Computed values

GGA-PBEsol gives tetragonal Pd5Ti3 (P4/mmm) (biaxial ε∥ = +1.6%, (110) plane) (remark: without LO-TO splitting) a highest phonon wavenumber at q = 0 (without LO–TO splitting) of 256 1/cm. HSE06+D3(BJ) predicts that monoclinic In2Y2SeS5 (Cm) has a V/N of 24.8 A^3/atom. GGA-PBEsol gives Lu6Al2O (Fm-3m) a compression modulus of 74 GPa. BEEF-vdW gives Hg4Zn2S3Se3 (P3m1) (-2.25% biaxial strain in the (0001) plane) (remark: without LO-TO splitting) a highest phonon wavenumber at q = 0 (without LO–TO splitting) of 301 1/cm. mBEEF predicts that SnPbGe2Te6 (P312) (+1% biaxial strain in the (0001) plane) has a density of states N(E) averaged over approximately EF ± 0.2 eV of 0.270 states/eV per atom. DFT-LDA gives tetragonal SnInAgTe4 (I-4) an elastic Debye temperature θD of 171.1 K. r2SCAN meta-GGA predicts that monoclinic GaAgSeTe (Cc) has a CBM effective mass of 0.09 m_0. GGA-PBEsol predicts that cubic Ir4YCa (F-43m) has a lowest ω_opt(Γ) (< 0 if imaginary) of 72.89 1/cm. GGA-PBEsol gives rhombohedral Al3PdZr2 (R-3m) (remark: without LO-TO splitting) a highest phonon wavenumber at q = 0 (without LO–TO splitting) of 454 1/cm. DFT-LDA gives CsCu2BiCl6 (R-3) (remark: doubtful) a hole effective mass (harmonic mean over directions) of 2.439 m_0. GGA-PBEsol gives monoclinic NbTaZr2O8F2 (P2) (biaxial ε∥ = +0.75%, (001) plane) a strain-induced change in total energy of 1.450 meV per atom and an average in-plane stress (tensile positive) of 2.325 GPa. HSE03 predicts that trigonal Al2MoW3C2 (P3m1) (at the lattice parameters of Nb3MoAl2C2) has a density of states N(E) averaged over approximately EF ± 0.2 eV of 0.541 states/eV per atom.